Computed values

B2PAs in Cm was studied in r²SCAN, where its lattice parameter a equals 12.26 Å, its cell parameter along the b axis equals 3.277 Å, its c lattice constant equals 7.862 Å, its crystal density equals 4.187 g cm⁻³, its mean distance to the closest neighbouring atom equals 1.991 Å and its β (conventional cell) equals 106.2 degrees.
Ba2SrIrSe6 in Fm-3m was studied in SevenNet-l3i5 (machine-learned potential), where its V/N equals 31 Å³ per atom.
Ni2GaS3 in Cm was studied in PBEsol, where its V/N equals 16 Å³ per atom.
HfNbPtS6 in P3m1 (-1.5% biaxial strain in the (0001) plane) was studied in rev-vdW-DF2, where its electronic density of states near the Fermi level (within about 0.2 eV) equals 0.281 states/eV per atom, its E(ε) − E(0) equals 5.511 meV/atom and its mean biaxial stress (tension positive) equals -2.894 GPa.
Ir2PtAl3 in Cmmm was studied in PBEsol, where its V/N equals 14 Å³ per atom.
Within HSE06, In2GaS in Cmcm (under biaxial strain of -1% in the (010) plane) is found to have a calculated E_gap of 0.0 eV.
Within r²SCAN, RuCo2CuAl4 in I4/mmm (under biaxial strain of -0.75% in the (001) plane) is found to have a strain perpendicular to the (001) plane of 0.883 %.
Within vdW-DF2, RuOCl2 in Immm (at 4 gigapascals) is found to have a V/N of 18 Å³ per atom.
Nb6C5P in P-31m was studied in r²SCAN, where its crystal density equals 7.463 g cm⁻³, its mean distance to the closest neighbouring atom equals 2.250 Å, its lattice parameter a equals 5.515 Å, its c lattice constant equals 5.479 Å and its average distance from the P site to its 6 nearest neighbors equals 2.425 Å.
PuAl2 in P6/mmm was studied in PBEsol (remark: not the ground state), where its shear sound speed (polycrystalline) equals 2.497 km s⁻¹ and its Debye temperature ΘD from the average sound velocity equals 306.9 K.
Within HISS, VTeS in P2/m (AFM, alternating (001) planes) (remark: doubtful: it includes the strain energy of another functional's geometry) is found to have a ΔE with respect to the FM-initialized state of 217.5 meV per V atom.
WTa5Al2 in P-4m2 was studied in LDA (remark: doubtful: it includes the strain energy of another functional's geometry), where its E_form equals -0.1 eV atom⁻¹.
carbon bisulfide in Pa-3 (under biaxial strain of +0.8% in the (001) plane) was studied in rev-vdW-DF2, where its E(ε) − E(0) equals 0.016 meV/atom and its mean biaxial stress (tension positive) equals 0.085 GPa.
Within r²SCAN, ZrWGe in I4/mmm is found to have a crystal density of 10.79 g cm⁻³, a mean distance to the closest neighbouring atom of 2.740 Å, a lattice parameter a of 3.864 Å, a c lattice constant of 14.33 Å and an average distance from the W site to its 8 nearest neighbors of 2.727 Å.
Pb2AuO2I in R-3m was studied in LDA, where its C13 equals 54.81 GPa, its C33 equals 101.0 GPa, its C44 equals 4.98 GPa, its polycrystalline Poisson's ratio ν (Hill average) equals 0.432, its polycrystalline longitudinal sound velocity equals 2.860 km s⁻¹ and its shear sound speed (polycrystalline) equals 0.989 km s⁻¹.
Ni2AlIn in Pmma was studied in r²SCAN, where its electronic density of states near the Fermi level (within about 0.4 eV) equals 0.436 states/eV per atom.